Calculated properties

- HfSSe (P3m1): r²SCAN+D3(BJ) formation energy -1.72 eV/atom
- Sr₃Sc₂Cu₂O₅Se₂ (I4/mmm): DFT-r2SCAN formation energy -2.64 eV/atom
- LiAlTe₂ (P-3m1): PET-MAD-S 1.6 (machine-learned potential) formation energy -0.74 eV/atom
- V₂NbC₂ (C2/c): WC (remark: doubtful: it includes the strain energy of another functional's geometry) formation energy -0.54 eV/atom